Calculated properties

HSE06 hybrid DFT gives the (Sc_Mg–V_Mg) defect complex in periclase (magnesia) (charge 0, spin 1/2, about Cs symmetry, nucleus: Mg with 6 O at 2.01 to 2.22 Å, 2.22 Å from the atom with the most spin) (remark: HSE06, which gave the structure, may spread the hole too far) a CQ(²⁵Mg) of 5.94 MHz, a ηQ of 0.03, an atomic spin population (Voronoi partitioning) of 0.008 electrons, a s-orbital spin population in the atom's PAW sphere of -0.002 electrons, an integrated p spin density inside the atomic PAW sphere of 0.001 electrons and an integrated d spin density inside the atomic PAW sphere of 0.003 electrons.